{"compound": "reaction Ru(dmpd)2* → Ru(dmpd)* + dmpd* on Ru(0001) precovered with 5.0 O per nm²", "system": "1.59 nm² cell, dmpd: 2,4-dimethylpentadienyl", "method": "harmonic transition-state theory on r2SCAN+rVV10//rev-vdW-DF2", "remark": "the same calculation in rev-vdW-DF2 missed its lab check on clean surfaces' barriers; any barrier to entering the layer is left out; DFT didn't follow the whole path; may be too fast, as any rise to the separated fragments isn't counted", "log10 of the reactive sticking probability at 300 °C, assuming no blocking by the layer": 0.0}